With harmonic transition-state theory on RPBE//rev-vdW-DF2, we obtain for the reaction Ru(acac)2(CO)2* → Ru(acac)2(CO)* + CO* on Ru(0001) precovered with 1.3 acac per nm² (1.59 nm² cell, acac: acetylacetonate) (remark: any barrier to entering the layer is left out; may be too fast, as any rise to the separated fragments isn't counted) a log10 of the reaction probability per collision from the gas (300 °C, if the layer doesn't block it) of -20.0.
Calculations on the elementary step MoOCl$_4$* → MoOCl$_3$* + Cl* on Si-covered Mo(110) with 10.7 preadsorbed Si atoms per nm² (in-plane cell area 1.12 nm²) with harmonic transition-state theory on optB88-vdW//rev-vdW-DF2 (remark: the same calculation in rev-vdW-DF2 missed its lab check on clean surfaces' barriers; may be too fast, as any rise to the separated fragments isn't counted) yield a log10 of the reaction probability per collision from the gas (300 °C) of 0.0.